{"compound": "bare Ru(0001) surface", "system": "reaction Ru(EtCp)2 → C14H17Ru* + H* (by C-H scission; Ru(EtCp)2 = bis(ethylcyclopentadienyl)ruthenium) at a full inhibitor layer of ethanol (bound by EtOH → C2H5O* + ½ H2; 5.7 per nm²), 1.57 nm² surface unit cell", "method": "r²SCAN+rVV10", "remark": "the inhibitors move aside, over an unknown barrier", "reacting C-H distance at the transition state [Å]": 1.53, "reacting H-Ru distance at the transition state [Å]": 1.70, "reacting C-Ru distance at the transition state [Å]": 2.30}
{"compound": "bare W(110) surface", "system": "reaction Mo(cht)(CO)3 → C10H7MoO3* + H* (by C-H scission; Mo(cht)(CO)3 = tricarbonyl(cycloheptatriene)molybdenum) at a full inhibitor layer of 3-hexyne (bound by hexyne → C6H9* + ½ H2; 3.4 per nm²), less one molecule per cell,, 1.48 nm² surface unit cell", "method": "r²SCAN+rVV10", "remark": "other bonds change too", "reacting C-H distance at the transition state [Å]": 1.41, "reacting H-W distance at the transition state [Å]": 1.89, "reacting C-W distance at the transition state [Å]": 3.08}